Simulation summary

At the r2SCAN level, Mg8Ni2Pt in C2/m shows a mean atomic volume of 18 Å³/atom.
At the r2SCAN level, ScB₉N in R3̄m, rhombohedral shows a mean atomic volume of 8 Å³/atom.
At the r2SCAN level, Ca3WN3 in P63/m shows a mean atomic volume of 18 Å³/atom.
According to r2SCAN, SnZnPd₆Ba₂ in C2/m, monoclinic has a mean atomic volume of 23 Å³/atom.
At the r2SCAN level, SnZn₂Ni₅ in I4/mmm, tetragonal shows a mean atomic volume of 12 Å³/atom.
According to r2SCAN, Be₂NaCs₃F₈ in P3̄m1, trigonal has a mean atomic volume of 17 Å³/atom.
At the r2SCAN level, Nb4V2Mo3 in P-3m1 shows a mean atomic volume of 16 Å³/atom.
According to r2SCAN, TiAlN₂ in P4/mmm, tetragonal has a mean atomic volume of 9 Å³/atom.
At the r2SCAN level, AuRhCa₂ in P4/mmm, tetragonal shows a mean atomic volume of 22 Å³/atom.
At the r2SCAN+rVV10 level, BaCaS2 in P4/nmm shows a mean atomic volume of 28 Å³/atom.
According to r2SCAN, Y₅Si₃C in P6₃/mcm, hexagonal has a mean atomic volume of 22 Å³/atom.
According to r2SCAN, AuPdZrHf in P4mm, tetragonal has a mean atomic volume of 19 Å³/atom.